{"compound": "Ti2VSb", "space_group": "P42/mmc", "method": "DFT (r2SCAN)", "slope of ln(magnetic moment) vs. ln(volume)": 1.84, "hydrostatic bulk modulus [GPa]": 122}
{"compound": "FeNiPd6", "space_group": "P4/mmm", "method": "DFT (r2SCAN)", "slope of ln(magnetic moment) vs. ln(volume)": 0.41, "hydrostatic bulk modulus [GPa]": 178}